Compound & Space group & Theory & Atomic volume [A^3/atom] \\
\hline
orthorhombic SrAg₂AlSe₄ & I222 & PBEsol & 24 \\
tetragonal Ta₄CoIr₅Al₆ & I4̄2m & PET-OMat-S (machine-learned potential) & 15 \\
orthorhombic CaAg₂Ga & Pnma & MACE-MPA-0 (machine-learned potential) & 21 \\
monoclinic Pt₂Pd₆AsP & Cm & PET-MAD-S 1.6 (machine-learned potential) & 16 \\